DFT results

LaRhAuGa2 [P4/nmm]
functional: r²SCAN
La 5d PDOS at EF (states/eV/La atom): 1.03
La 4f PDOS at EF (states/eV/La atom): 0.12
Rh 4d PDOS at EF (states/eV/Rh atom): 0.67
Au 5d PDOS at EF (states/eV/Au atom): 0.13
Ga 4s PDOS at EF (states/eV/Ga atom): 0.061
Ga 4p PDOS at EF (states/eV/Ga atom): 0.74

Al4Au3Ca2Ge2 [Cmmm]
functional: r²SCAN
N(EF) with SOC: 0.29 per eV per atom